Task: estimate the r²SCAN+rVV10//rev-vdW-DF2 result for the reaction HCOOH* → COOH* + H* on Ru(10-15) precovered with 8.9 CO per nm² (1.35 nm² cell) (remark: the same calculation in rev-vdW-DF2 missed its lab check on clean surfaces' barriers; the barrier may be too high, as the path starts above the reactants' lowest state; the layer rearranges into a higher form than its reference, and a lower one may exist; the search may have missed a lower arrangement of the layer; any barrier to entering the layer is left out).
Answer: transition-state energy relative to the gas-phase reactant -0.75 eV

Q: What does rev-vdW-DF2 give for the dissociation of adsorbed IrCl(CO)₃ to adsorbed IrCl(CO)₂ and CO on the Ir(111) surface with NH preadsorbed at a coverage of 5.8 nm⁻² (slab cell with a surface area of 1.03 nm²) (remark: this method missed its lab check on clean surfaces' barriers; the layer rearranges into a higher form than its reference, and a lower one may exist)?
A: The transition-state energy relative to the gas-phase reactant is -2.51 eV and the ΔETS relative to the clean surface (gas-phase reference for both) is 0.80 eV.